[DFT (PBE)] NiSnSe (Pca21): volume = 19.0 Å³ per atom
[DFT (r2SCAN)] NbMo2O6 (P42/mnm): largest atomic moment = 0.86 μB, magnetisation = 0.00 T, size of the spin polarisation at Fermi level = 0.0 %
[DFT (r2SCAN)] GeIrO4 (I41md): volume = 10.0 Å³ per atom
[r2SCAN+rVV10] TaO₂Br (Cmcm): volume = 17.1 Å³ per atom
[DFT (r2SCAN)] ZnNi₃Fe₂O₈ (R3̄m): energy of formation = -1.39 eV per atom
[DFT (r2SCAN)] VCrNi4 (Pmmm): shear modulus = 99 GPa, Young's modulus = 255 GPa
[DFT (r2SCAN)] Cs₂CuO₂ (Ibam): energy of formation = -1.00 eV per atom
[r2SCAN+U] Li₄Fe₅MoO₁₀ (P1̄) (remark: the magnetic order is undecided): largest atomic moment = 3.96 μB, magnetisation = 1.22 T, lead of parallel spins over the best other order = -35 meV per magnetic atom
[r2SCAN+rVV10] CaOs2As2 (I4/mmm): volume = 18.0 Å³ per atom
[r2SCAN+U] CsCo₂O₄ (I4̄): volume = 19.5 Å³ per atom
[r2SCAN+U] Mn₄B₆O₁₃ (I4̄3m): calculated band gap = 3.61 eV
[DFT (r2SCAN)] LaCoC₂ (Amm2): energy of formation = -0.28 eV per atom
[DFT (r2SCAN)] IrAsP (P2₁/c): energy of formation = -0.72 eV per atom
[DFT (r2SCAN)] NaNb2O4 (F-43m): energy of formation = -2.40 eV per atom
[r2SCAN+U] Cs₃VO₄ (P2₁3), NSP calculation: density = 4.59 g/cm³
[rev-vdW-DF2] Ba₄TlN₂ (R3̄m): net moment = 0.00 μB per atom